First-principles data

According to MACE-MPA-0+D3(BJ) (machine-learned potential), AlYO3 in R32 has a G_VRH of 78.50 GPa, a VRH-averaged elastic modulus E of 205.8 GPa, a C11 of 317.8 GPa, a C12 of 145.2 GPa, a C13 of 122.2 GPa and a C33 of 238.1 GPa.